formula & symmetry & system & method & remark & result \\
\hline
cubic Ba$_{2}$HgSi & #225 & - & r2SCAN & - & mean atomic volume 34.0 Å³ per atom \\
trigonal LiVS$_{2}$ & #157 & - & r2SCAN & without scattering by spins & BTE-calculated LTC along the a axis at 300 K using r2SCAN 5.50 W m-1 K-1; κ$_{ph}$(300 K) parallel to b from the Peierls–Boltzmann equation at the r²SCAN level 5.50 W m-1 K-1; c-axis lattice thermal conductivity at 300 K from the Boltzmann transport equation with r2SCAN 1.59 W m-1 K-1; average LTC at 300 K excluding isotope scattering, from r2SCAN Boltzmann transport calculations 4.21 W m-1 K-1; lattice thermal conductivity along the most conductive direction at 300 K (BTE, r2SCAN) 5.50 W m-1 K-1 \\
Ti2SnO6 & Pbcn & (311) surface & r2SCAN & - & ionization energy 7.08 eV \\
orthorhombic SnBrF & #33 & - & r2SCAN & - & D$_{calc}$ 4.67 g/cm3; energy relative to the most stable decomposition products -2 meV atom⁻¹; cohesive energy 3.46 eV atom⁻¹ \\